Relaxed structures from a DFT study of Au on Ga's site at the Ga core of the 90° Shockley partial in GaAs (F-43m)

They can include metastable forms and reference structures, such as a clean host or a free molecule. Learned potentials proposed many of the starting structures, and made any amorphous part.

The defect in the dipole's cell (As288AuGa287), relaxed in r2SCAN:
576
Lattice="19.6274 -19.6999 0.0151 21.968 19.6999 -0.0305 0 0 16.0337" pbc="T T T"
As 20.441 -16.829 0.016
Ga 22.733 -15.998 0.018
As 15.682 -13.536 0.013
As 22.628 -13.542 0.011
Ga 18.006 -12.716 0.014
As 10.981 -10.256 0.024
As 17.973 -10.258 0.009
Ga 20.292 -9.439 0.006
As 20.326 -6.98 0.003
As 27.202 -6.984 -0.004
Ga 22.641 -6.154 -0.001
Ga 29.505 -6.193 0.015
Ga 8.62 -6.1 0.02
As 22.762 -3.694 -0.004
As 29.563 -3.736 0.008
As 8.555 -3.633 0.023
Ga 3.826 -2.868 0.021
Ga 18.181 -2.876 -0.002
Ga 1.125 0.414 0.028
As 35.447 2.825 0.004
As 7.644 2.894 -0.004
Ga 23.452 3.706 -0.012
Ga 37.761 3.707 -0.009
As 16.674 6.147 -0.011
As 30.598 6.104 0.03
As 23.573 6.161 -0.007
Ga 18.971 6.968 -0.013
Ga 25.904 6.979 -0.001
Ga 32.937 6.956 0.001
As 19.012 9.422 -0.003
As 25.949 9.441 -0.002
Ga 14.432 10.211 0.02
Ga 21.311 10.255 -0.01
Ga 28.278 10.269 0.011
As 21.283 12.713 -0.011
As 28.265 12.737 -0.003
Ga 16.692 13.466 -0.012
Ga 23.587 13.54 -0.011
As 23.486 15.997 -0.019
Ga 18.855 16.798 -0.02
As 3.473 -0.417 0.09
Ga 8.063 0.438 0.102
Ga 30.581 3.62 0.084
As 14.406 12.65 0.064
Ga 31.874 -3.013 0.213
Au 13.876 0.587 0.211
As 32.432 -0.624 0.723
Ga 11.705 0.716 1.549
As 34.726 -0.616 1.742
As 12.234 -3.613 1.881
As 28.789 -0.471 1.944
Ga 24.312 0.425 1.926
As 10.947 3.014 1.94
Ga 8.703 7.021 1.948
As 16.987 -16.82 2.014
Ga 19.294 -15.99 2.019
As 19.175 -13.539 2.015
As 26.048 -13.5 1.992
Ga 14.473 -12.75 2.018
Ga 21.48 -12.719 2.012
As 14.468 -10.27 2.012
As 21.442 -10.264 2.007
As 28.306 -10.249 1.988
Ga 30.614 -9.497 1.997
Ga 9.813 -9.401 2.033
Ga 16.805 -9.443 2.015
Ga 23.743 -9.434 2.006
As 30.606 -7.071 2.004
As 16.843 -6.978 2.019
As 23.77 -6.982 2.002
As 9.825 -6.913 2.024
Ga 19.178 -6.16 2.009
Ga 26.073 -6.171 1.997
Ga 12.174 -6.086 1.958
As 5.046 -3.666 2.031
As 19.303 -3.701 2.011
As 26.166 -3.715 1.993
Ga 35.109 -3.035 2.006
Ga 14.662 -2.911 2.004
Ga 21.637 -2.863 1.996
Ga 28.469 -2.928 2.009
As 21.956 -0.415 1.975
Ga 17.343 0.381 1.971
Ga 39.282 0.429 1.974
As 17.641 2.84 1.967
As 4.249 2.869 2.006
As 24.621 2.872 1.979
Ga 34.155 3.572 2.009
Ga 19.961 3.675 1.978
Ga 26.996 3.67 1.993
Ga 6.499 3.761 1.975
Ga 13.199 3.874 1.976
As 20.103 6.136 1.99
As 27.079 6.138 1.997
As 34.1 6.071 1.996
As 13.259 6.285 2.009
Ga 29.429 6.94 2.04
Ga 15.573 6.987 1.997
Ga 22.415 6.977 1.994
As 15.583 9.424 2.019
As 22.466 9.438 1.997
As 29.458 9.426 2.016
Ga 17.871 10.241 2.002
Ga 24.782 10.269 1.999
As 17.836 12.689 2.003
As 24.767 12.731 1.996
Ga 20.121 13.522 1.994
Ga 27.088 13.571 2.003
As 20.012 15.976 1.983
Ga 22.294 16.814 1.982
As 21.971 19.27 1.989
Ga 32.893 -6.3 2.112
Ga 7.372 -2.788 2.064
As 15.028 -0.513 2.095
Ga 4.687 0.425 2.068
As 31.705 2.773 2.136
As 32.857 -3.869 2.237
As 7.089 -0.328 2.208
Ga 31.033 0.399 2.45
As 11.762 -0.388 3.766
Ga 11.181 -2.788 3.934
As 38.084 -0.432 3.916
Ga 27.64 0.408 3.897
Ga 35.699 0.414 3.88
As 14.268 2.861 3.943
As 20.446 -16.83 4.021
Ga 22.738 -15.999 4.027
As 15.678 -13.549 4.017
As 22.622 -13.549 4.017
Ga 18.003 -12.727 4.016
Ga 24.911 -12.721 4.012
As 10.98 -10.271 4.03
As 17.975 -10.27 4.014
As 24.866 -10.275 4.008
Ga 27.159 -9.473 3.997
Ga 13.306 -9.404 4.012
Ga 20.293 -9.448 4.011
As 20.33 -6.991 4.006
As 27.158 -7.04 4.002
As 13.328 -6.921 3.995
Ga 29.467 -6.328 4.008
Ga 15.691 -6.15 4.036
Ga 22.641 -6.157 4.003
Ga 8.674 -6.015 4.035
As 29.461 -3.913 3.997
As 36.241 -3.767 4.03
As 15.784 -3.695 4.05
As 22.76 -3.701 3.996
As 8.696 -3.507 4.043
Ga 3.798 -2.878 4.022
Ga 18.149 -2.866 4.01
Ga 25.072 -2.875 3.992
As 3.469 -0.422 4.019
As 18.442 -0.414 4.019
As 25.341 -0.422 3.963
Ga 1.145 0.417 3.996
Ga 20.813 0.414 3.99
As 28.14 2.83 4.019
As 21.116 2.864 3.98
As 35.417 2.855 3.996
As 7.566 3.002 4.009
Ga 16.563 3.673 3.987
Ga 23.457 3.696 3.981
Ga 37.758 3.695 3.98
Ga 9.835 3.836 3.975
As 16.671 6.132 4.001
As 23.58 6.158 3.992
As 9.837 6.26 3.955
Ga 32.938 6.938 4.01
Ga 12.128 7.045 4.012
Ga 18.97 6.954 3.997
Ga 25.913 6.983 3.997
As 19.008 9.409 4.001
As 12.123 9.467 4.011
As 25.964 9.453 3.999
Ga 14.439 10.197 4.033
Ga 21.306 10.247 4.001
Ga 28.296 10.295 4.011
As 21.275 12.704 3.998
As 28.306 12.779 4.004
Ga 16.691 13.482 4.016
Ga 23.578 13.531 3.996
As 23.467 15.986 3.988
Ga 18.857 16.816 3.98
Ga 14.057 0.384 4.114
Ga 30.564 3.61 4.131
As 30.591 6.095 4.073
As 14.425 12.626 4.075
Ga 31.671 -3.04 4.24
Ga 8.073 0.615 4.32
As 31.155 -0.636 4.767
Ga 10.288 0.617 5.391
As 28.85 -0.616 5.756
As 34.783 -0.48 5.929
Ga 39.261 0.416 5.931
As 10.938 2.937 5.928
As 16.963 -16.83 6.018
Ga 19.277 -16.004 6.023
As 19.164 -13.55 6.023
As 26.04 -13.501 6.032
Ga 14.511 -12.712 6.023
Ga 21.471 -12.729 6.022
As 21.434 -10.274 6.017
As 14.488 -10.247 6.012
As 28.304 -10.246 6.005
Ga 30.605 -9.468 6.031
Ga 9.816 -9.401 6.034
Ga 16.824 -9.446 6.022
Ga 23.733 -9.445 6.009
As 16.865 -6.992 6.021
As 23.757 -6.996 6.009
As 30.602 -7.041 6.037
As 9.83 -6.911 6.036
Ga 19.192 -6.161 6.009
Ga 26.059 -6.199 6.006
Ga 12.179 -6.069 6.018
As 26.128 -3.753 6.004
As 5.003 -3.704 6.021
As 19.317 -3.704 5.999
As 12.232 -3.582 6.022
Ga 28.425 -3.019 5.98
Ga 21.648 -2.866 5.999
Ga 35.084 -2.944 6.017
Ga 7.308 -2.817 6.028
As 21.958 -0.417 5.985
Ga 24.283 0.438 5.978
As 4.231 2.872 6.024
As 17.683 2.857 5.998
As 24.601 2.882 5.994
Ga 13.232 3.718 5.961
Ga 19.999 3.682 5.993
Ga 26.961 3.698 5.994
Ga 34.235 3.686 6.039
Ga 6.49 3.758 6.035
As 20.115 6.142 6.001
As 34.154 6.148 6.013
As 13.252 6.168 5.985
As 27.068 6.158 6.009
Ga 8.7 7.018 5.975
Ga 15.552 6.958 6.009
Ga 22.425 6.972 5.999
Ga 29.414 6.969 6.048
As 15.573 9.401 6.033
As 22.466 9.431 6.003
As 29.454 9.445 6.024
Ga 17.868 10.219 6.006
Ga 24.78 10.254 6.004
As 17.842 12.666 6.007
As 24.752 12.713 6
Ga 20.12 13.527 6
Ga 27.068 13.542 6.002
As 20.013 15.985 5.989
Ga 22.296 16.823 5.991
As 21.99 19.283 5.969
Ga 32.9 -6.287 6.089
Ga 14.647 -2.802 6.062
As 6.752 -0.407 6.116
Ga 4.474 0.41 6.07
Ga 17.323 0.409 6.061
As 32.87 -3.853 6.17
As 14.942 -0.351 6.235
As 31.906 2.823 6.151
Ga 32.554 0.443 6.458
As 10.196 -0.392 7.675
Ga 10.822 -2.782 7.928
As 25.497 -0.417 7.921
Ga 27.89 0.422 7.888
Ga 35.939 0.389 7.885
Ga 9.867 3.78 7.943
As 20.43 -16.832 8.033
Ga 22.719 -16 8.034
As 15.683 -13.54 8.031
As 22.622 -13.543 8.028
Ga 18.008 -12.725 8.033
Ga 24.901 -12.679 8.022
As 10.982 -10.257 8.042
As 17.978 -10.269 8.029
As 24.876 -10.235 8.017
Ga 13.317 -9.425 8.02
Ga 20.294 -9.443 8.022
Ga 27.176 -9.425 8.005
As 13.361 -6.953 7.999
As 20.331 -6.984 8.017
As 27.199 -6.979 8.014
Ga 15.712 -6.155 8.02
Ga 22.644 -6.154 8.014
Ga 29.501 -6.185 8.03
Ga 8.599 -6.121 8.04
As 36.233 -3.794 8.004
As 8.509 -3.664 8.043
As 15.841 -3.7 8.013
As 22.766 -3.693 8.006
As 29.561 -3.729 8.025
Ga 3.816 -2.87 8.039
Ga 18.198 -2.877 8.01
Ga 25.083 -2.86 8.002
As 18.545 -0.432 7.996
As 38.239 -0.437 7.972
Ga 1.114 0.411 8.048
Ga 20.858 0.419 7.987
As 35.447 2.823 8.022
As 7.628 2.877 8.009
As 21.134 2.869 8.001
As 28.175 2.86 7.977
As 14.355 3.003 7.997
Ga 16.638 3.748 8.006
Ga 23.463 3.707 8.002
Ga 37.762 3.704 8.009
As 30.597 6.104 8.047
As 9.836 6.213 7.966
As 16.707 6.184 8.013
As 23.576 6.161 8.009
Ga 12.135 6.985 7.987
Ga 19 6.989 8.008
Ga 25.905 6.975 8.016
Ga 32.937 6.954 8.018
As 12.131 9.417 7.998
As 19.022 9.436 8.015
As 25.945 9.436 8.014
Ga 14.429 10.207 8.037
Ga 21.319 10.263 8.008
Ga 28.272 10.258 8.029
As 21.283 12.718 8.006
As 28.249 12.722 8.015
Ga 16.691 13.464 8.005
Ga 23.586 13.541 8.006
As 23.479 15.996 7.999
Ga 18.857 16.797 7.998
As 3.455 -0.42 8.111
Ga 7.906 0.394 8.1
Ga 30.579 3.62 8.099
As 14.406 12.646 8.081
Ga 31.874 -3.011 8.229
Ga 13.888 0.621 8.293
As 32.433 -0.623 8.741
Ga 11.651 0.615 9.34
As 34.727 -0.616 9.759
As 12.253 -3.57 9.878
Ga 24.332 0.428 9.937
As 10.968 2.938 9.921
As 16.987 -16.821 10.034
Ga 19.293 -15.993 10.041
As 19.175 -13.543 10.036
As 26.043 -13.508 10.008
Ga 14.473 -12.751 10.036
Ga 21.479 -12.72 10.032
As 14.47 -10.27 10.03
As 21.442 -10.265 10.026
As 28.301 -10.246 10.001
Ga 30.608 -9.489 10.003
Ga 9.819 -9.391 10.05
Ga 16.808 -9.449 10.03
Ga 23.741 -9.432 10.025
As 30.602 -7.064 10.015
As 16.852 -6.986 10.031
As 23.77 -6.979 10.02
As 9.835 -6.9 10.037
Ga 19.185 -6.164 10.022
Ga 26.072 -6.167 10.015
Ga 12.187 -6.053 9.966
As 5.033 -3.672 10.049
As 19.318 -3.705 10.021
As 26.164 -3.71 10.01
Ga 35.109 -3.035 10.023
Ga 21.65 -2.861 10.009
Ga 28.467 -2.924 10.026
Ga 14.701 -2.814 9.993
As 28.782 -0.467 9.96
As 21.987 -0.413 9.981
Ga 17.514 0.407 10.024
Ga 39.288 0.428 9.998
As 4.236 2.866 10.021
As 17.712 2.866 10.01
As 24.628 2.875 9.998
Ga 34.154 3.572 10.026
Ga 6.487 3.749 9.982
Ga 20.013 3.696 10.011
Ga 27 3.673 10.011
Ga 13.212 3.826 9.976
As 27.083 6.141 10.015
As 34.1 6.071 10.014
As 13.266 6.246 10.009
As 20.124 6.152 10.012
Ga 8.694 7.024 9.959
Ga 15.572 6.986 10.018
Ga 22.431 6.986 10.014
As 15.581 9.422 10.036
As 22.471 9.445 10.015
As 29.463 9.431 10.033
Ga 17.871 10.241 10.02
Ga 24.786 10.271 10.017
As 17.835 12.689 10.021
As 24.765 12.731 10.014
Ga 20.121 13.523 10.013
Ga 27.084 13.567 10.022
As 20.013 15.977 10.003
Ga 22.295 16.815 10.003
As 21.979 19.272 10.021
Ga 32.891 -6.299 10.127
Ga 7.355 -2.796 10.091
As 15.228 -0.403 10.051
Ga 4.66 0.42 10.1
Ga 29.432 6.944 10.058
As 7.042 -0.343 10.248
As 31.703 2.774 10.153
As 32.856 -3.868 10.253
Ga 31.029 0.4 10.466
As 11.801 -0.363 11.655
Ga 11.211 -2.747 11.941
As 38.083 -0.431 11.936
Ga 27.639 0.41 11.919
Ga 35.699 0.415 11.898
Ga 9.835 3.823 11.93
As 20.45 -16.83 12.044
Ga 22.741 -16 12.048
As 15.679 -13.548 12.036
As 22.624 -13.549 12.037
Ga 18.003 -12.726 12.036
Ga 24.912 -12.722 12.028
As 10.984 -10.264 12.047
As 17.976 -10.269 12.032
As 24.867 -10.275 12.025
Ga 27.159 -9.471 12.013
Ga 13.308 -9.392 12.025
Ga 20.293 -9.446 12.029
As 20.331 -6.988 12.026
As 27.157 -7.038 12.019
As 13.333 -6.904 12.003
Ga 29.466 -6.326 12.023
Ga 22.641 -6.154 12.022
Ga 15.694 -6.127 12.027
Ga 8.683 -6.002 12.048
As 29.459 -3.911 12.013
As 36.241 -3.766 12.047
As 15.801 -3.669 12.028
As 22.759 -3.698 12.016
Ga 3.803 -2.877 12.046
Ga 18.174 -2.862 12.018
Ga 25.072 -2.871 12.012
As 18.563 -0.422 12.047
As 25.34 -0.417 11.987
Ga 1.158 0.418 12.034
Ga 20.891 0.417 12.016
As 28.141 2.833 12.039
As 14.28 2.871 11.957
As 21.142 2.871 12.015
As 35.417 2.856 12.014
As 7.569 2.987 12.009
Ga 16.573 3.682 12.008
Ga 23.473 3.703 12.008
Ga 37.758 3.696 11.999
As 16.678 6.139 12.019
As 23.59 6.165 12.014
As 9.838 6.253 11.95
Ga 32.939 6.944 12.027
Ga 18.976 6.96 12.015
Ga 25.92 6.989 12.017
Ga 12.121 7.058 11.99
As 19.011 9.414 12.019
As 12.12 9.477 12.009
As 25.969 9.459 12.017
Ga 14.438 10.201 12.047
Ga 21.309 10.251 12.019
Ga 28.302 10.302 12.028
As 21.278 12.707 12.016
As 28.314 12.786 12.019
Ga 16.692 13.483 12.033
Ga 23.58 13.534 12.015
As 23.47 15.989 12.009
Ga 18.858 16.817 11.999
As 8.717 -3.496 12.053
As 3.488 -0.419 12.073
Ga 14.111 0.385 12.052
Ga 30.564 3.613 12.149
As 30.593 6.099 12.091
As 14.424 12.629 12.091
Ga 31.669 -3.04 12.256
Ga 8.111 0.604 12.326
As 31.152 -0.636 12.784
Ga 10.374 0.634 13.333
As 28.848 -0.617 13.776
As 34.78 -0.479 13.944
As 10.925 2.968 13.905
Ga 13.193 3.794 13.916
As 16.965 -16.828 14.037
Ga 19.28 -16.002 14.043
As 19.165 -13.547 14.043
As 26.05 -13.502 14.046
Ga 14.51 -12.706 14.039
Ga 21.473 -12.727 14.041
As 21.434 -10.272 14.036
As 14.487 -10.24 14.026
As 28.308 -10.25 14.017
Ga 30.608 -9.47 14.04
Ga 16.82 -9.431 14.033
Ga 23.734 -9.444 14.027
As 16.858 -6.975 14.025
As 23.756 -6.994 14.027
As 9.841 -6.899 14.048
Ga 19.189 -6.156 14.027
Ga 26.059 -6.199 14.025
Ga 12.189 -6.047 14.027
As 26.126 -3.753 14.024
As 5.024 -3.693 14.04
As 19.314 -3.702 14.023
As 12.268 -3.561 14.023
Ga 28.424 -3.022 13.999
Ga 21.647 -2.865 14.022
Ga 35.082 -2.943 14.033
Ga 7.339 -2.814 14.044
Ga 14.689 -2.77 14.046
As 21.973 -0.417 14.033
Ga 17.358 0.392 14.023
Ga 24.292 0.438 14.013
Ga 39.26 0.418 13.95
As 17.668 2.848 14.019
As 4.25 2.875 14.042
As 24.608 2.883 14.021
Ga 19.983 3.683 14.016
Ga 26.965 3.701 14.016
Ga 6.51 3.758 14.039
As 20.112 6.142 14.019
As 13.239 6.227 13.971
As 27.072 6.161 14.029
As 34.155 6.151 14.03
Ga 8.71 7.013 13.979
Ga 15.55 6.969 14.02
Ga 22.424 6.974 14.017
As 15.575 9.41 14.048
As 22.468 9.433 14.021
As 29.459 9.452 14.041
Ga 17.869 10.223 14.023
Ga 24.784 10.259 14.021
As 17.844 12.669 14.024
As 24.761 12.719 14.018
Ga 20.122 13.529 14.018
Ga 27.079 13.551 14.018
As 20.014 15.987 14.007
Ga 22.298 16.823 14.011
As 21.988 19.283 13.992
Ga 9.821 -9.392 14.05
As 30.603 -7.042 14.051
Ga 32.9 -6.286 14.105
Ga 4.541 0.418 14.111
Ga 34.235 3.689 14.056
Ga 29.417 6.974 14.066
As 32.869 -3.853 14.186
As 6.848 -0.395 14.177
As 15.011 -0.346 14.159
As 31.906 2.825 14.168
Ga 32.552 0.444 14.474
As 10.456 -0.319 15.704
Ga 10.889 -2.757 15.946
Ga 27.891 0.42 15.912
Ga 35.935 0.39 15.9
Ga 9.876 3.796 15.94
Ga 24.909 -12.679 16.036
As 24.88 -10.235 16.033
Ga 13.316 -9.421 16.035
Ga 27.182 -9.431 16.021
As 13.357 -6.95 16.013
Ga 15.708 -6.148 16.033
As 36.233 -3.793 16.02
As 15.826 -3.696 16.027
Ga 25.08 -2.862 16.023
As 18.498 -0.431 16.021
As 25.498 -0.42 15.952
As 38.232 -0.438 15.986
Ga 20.823 0.414 16.018
As 21.119 2.863 16.019
As 28.177 2.858 15.997
As 14.179 3.048 15.97
Ga 16.517 3.691 16
As 9.846 6.226 15.98
Ga 12.141 7.002 16
As 12.132 9.43 16.015
